r2SCAN meta-GGA predicts that orthorhombic Ti3Zn2Ga (space group No. 65) has a stiffness matrix element C44 of 111 GPa, a stiffness matrix element C55 of 111 GPa and a stiffness matrix element C66 of 79.9 GPa.
r2SCAN meta-GGA predicts that tetragonal CaY2Sn9 (space group No. 123) has a stiffness matrix element C11 of 74.6 GPa, a stiffness matrix element C12 of 48.3 GPa, a stiffness matrix element C13 of 49.8 GPa, a stiffness matrix element C33 of 74.3 GPa, a stiffness matrix element C44 of 29.3 GPa and a stiffness matrix element C66 of 30.0 GPa.
r²SCAN+U gives monoclinic KMoP2O7 (space group No. 14) a stiffness matrix element C44 of 21.0 GPa, a stiffness matrix element C55 of 20.7 GPa, a stiffness matrix element C66 of 72.9 GPa, a stiffness matrix element C15 of 2.8 GPa, a stiffness matrix element C25 of 4.2 GPa and a stiffness matrix element C35 of -2.9 GPa.
r2SCAN meta-GGA gives trigonal LaMgPt2Si2 (space group No. 164) a stiffness matrix element C11 of 235 GPa, a stiffness matrix element C12 of 110 GPa, a stiffness matrix element C13 of 80.3 GPa, a stiffness matrix element C33 of 158 GPa, a stiffness matrix element C44 of 43.2 GPa and a stiffness matrix element C14 of 11.5 GPa.
r2SCAN meta-GGA gives tetragonal VWMo2 (space group No. 123) a stiffness matrix element C11 of 479 GPa, a stiffness matrix element C12 of 157 GPa, a stiffness matrix element C13 of 162 GPa, a stiffness matrix element C33 of 479 GPa, a stiffness matrix element C44 of 89.6 GPa and a stiffness matrix element C66 of 95.0 GPa.
r²SCAN+rVV10 gives monoclinic Ba3BiAs (space group No. 14) a stiffness matrix element C11 of 60.1 GPa, a stiffness matrix element C12 of 17.5 GPa, a stiffness matrix element C13 of 15.6 GPa, a stiffness matrix element C22 of 48.3 GPa, a stiffness matrix element C23 of 22.2 GPa and a stiffness matrix element C33 of 32.6 GPa.
r2SCAN meta-GGA predicts that cubic NbNi4Ru (space group No. 216) has a stiffness matrix element C11 of 403 GPa, a stiffness matrix element C12 of 164 GPa and a stiffness matrix element C44 of 127 GPa.
r2SCAN meta-GGA predicts that Y2MgAl (space group P4/mmm) has a stiffness matrix element C11 of 124 GPa, a stiffness matrix element C12 of -1.0 GPa, a stiffness matrix element C13 of 44.8 GPa, a stiffness matrix element C33 of 78.2 GPa, a stiffness matrix element C44 of 63.5 GPa and a stiffness matrix element C66 of 19.8 GPa.
r2SCAN meta-GGA predicts that orthorhombic YNi5Ge3 (space group No. 62) has a stiffness matrix element C44 of 89.4 GPa, a stiffness matrix element C55 of 53.7 GPa and a stiffness matrix element C66 of 48.2 GPa.
r2SCAN meta-GGA gives Ca2HfS4 (space group Pbam) a stiffness matrix element C44 of 41.8 GPa, a stiffness matrix element C55 of 35.9 GPa and a stiffness matrix element C66 of 35.7 GPa.
r2SCAN meta-GGA predicts that Mg2NiAu (space group P4/mmm) has a stiffness matrix element C11 of 118 GPa, a stiffness matrix element C12 of 79.9 GPa, a stiffness matrix element C13 of 83.1 GPa, a stiffness matrix element C33 of 105 GPa, a stiffness matrix element C44 of 69.1 GPa and a stiffness matrix element C66 of 65.5 GPa.
r2SCAN meta-GGA gives tetragonal Zr2PdAl2 (space group No. 127) (remark: elastically unstable) a stiffness matrix element C11 of 93.1 GPa, a stiffness matrix element C12 of 214 GPa, a stiffness matrix element C13 of 84.2 GPa, a stiffness matrix element C33 of 194 GPa, a stiffness matrix element C44 of 98.6 GPa and a stiffness matrix element C66 of 68.3 GPa.